Bi₄Te₄SO [P2/m, monoclinic] by SCAN+rVV10 (remark: doubtful: the cell and its end members may not have kept one structure) => Bi₂Te₂S–Bi₂Te₂O mixing energy (R3̄m endmembers as reference) 22.03 meV per atom